DFT results

1. C dangling-bond center (C occupying an outermost-layer Si site, three back bonds to C) near the interface in model 4 of SiO2 on the (0001) and (000-1) faces of 4H-SiC, 0.9 Å into the 4H-SiC from interface 1, the Si face, (0001), of 4H-SiC against SiO2, total charge 0, reaction: C• + H2 → C-H + H: HISS (remark: one path at one site in one model; the same calculation in HSE06 missed its lab check) E_IS − E(DB⁰) − E(H2, gas) 0.16 eV, E_TS relative to neutral DB + H2(g) 0.78 eV, final-state energy, E_FS, with the bare neutral dangling bond and H2 in the gas phase as the energy zero 0.50 eV, reaction energy from isolated reactants to isolated products 0.39 eV
2. Si DB backed by three Si atoms near the Si(001)/SiO2 interface, interface model 3, 0.8 Å into the Si from interface 2, total charge 0, reaction: Si• + H2 → Si-H + H: r2SCAN+rVV10 (remark: one path at one site in one model; the same calculation in HSE06 missed its lab check) E_IS − E(DB⁰) − E(H2, gas) 0.16 eV, reaction energy from isolated reactants to isolated products 1.25 eV
3. N3≡Si• dangling bond near the Si3N4/GaN polar-face interfaces, 1.0 Å into the amorphous Si3N4 from interface 2, the N face, (000-1), of GaN against Si3N4, total charge 0, reaction: Si• + H2 → Si-H + H: LC-ωPBE (remark: one path at one site in one model; not checked against measurements) E_IS − E(DB⁰) − E(H2, gas) 0.14 eV, E_TS relative to neutral DB + H2(g) 0.73 eV, reaction energy from isolated reactants to isolated products 0.48 eV
4. a Ge dangling bond (backed by two Si and one Ge) near the interface of SiO2 on relaxed Si0.75Ge0.25(001), 0.9 Å into the Si0.75Ge0.25 from interface 1, total charge 0, reaction: Ge• + H2 → Ge-H + H: r2SCAN+rVV10 (remark: one path at one site in one model; the released atom ends up bonded, not free; an end point may not be fully relaxed; the same calculation in HSE06 missed its lab check) E_IS − E(DB⁰) − E(H2, gas) -0.10 eV, E_TS relative to neutral DB + H2(g) 1.17 eV, final-state energy, E_FS, with the bare neutral dangling bond and H2 in the gas phase as the energy zero 0.66 eV, reaction energy from isolated reactants to isolated products 1.33 eV